Compound, Symmetry, System, Method, Remark, Result
CaIrSn3, I4mm, "(100) surface, 7.1 Å film", DFT (r2SCAN), "doubtful: the cells may differ in a second way, such as a distortion that only some of them made, so their differences needn't come from the stated change", WF 4.12 eV
CaCsSbCl6, P312, -, hybrid DFT (HSE06), -, formation energy -1.76 eV per atom
Hf3S5Te, P31m, -, DFT-LDA, doubtful, directionally averaged hole effective mass (harmonic mean) 0.343 m_e
WO2Cl2, Cc, "nanosheet, layer count 1", hybrid DFT (HSE06), -, electron affinity 5.68 eV
RhSn4, I41/acd, "(110) surface, 6.6 Å film", HSE03, doubtful: it includes the strain energy of another functional's geometry, E_surf 0.73 J m-2
Ca3Pt4Si2, C2/m, "As substituting for Si, 1 in 6", r2SCAN+rVV10, -, substitution energy 0.08 eV
IrLa2O5, I-4, "S replacing O (S_O) (next to 1 Ir), 1 in every 20 substituted", hybrid DFT (HSE06), -, electronic DOS in a window of about ±0.4 eV centered on the Fermi energy 0.003 states/eV per atom; total spin magnetic moment of the cell 0.000 μB; largest local magnetic moment (spin contribution) 1.407 μB
PdRb2I6, I4/m, "neutral vacancy on the I sublattice (V_I) (5-fold site), 36-atom supercell", DFT (r2SCAN), -, total spin magnetic moment of the cell 1 μB; largest local magnetic moment (spin contribution) 0.362 μB
ZrV2MgO6, R3, -, r2SCAN+D3(BJ)-ATM, -, largest local magnetic moment (spin contribution) 1.650 μB
AgSbTe2(0 1 0) surface, C2/m, 8.6 Å slab, DFT (PBEsol), -, E_surf 0.43 J m-2
GaIn2Zr, P4/mmm, "Nb replacing Zr (Nb_Zr), 1 in every 8 substituted", hybrid DFT (HSE06), -, electronic DOS in a window of about ±0.4 eV centered on the Fermi energy 0.353 states/eV per atom
Sr3NBi, P63/mmc, "(11-20) surface, 14.5 Å film", r2SCAN+SOC, doubtful: it includes the strain energy of another functional's geometry, E_surf 0.68 J m-2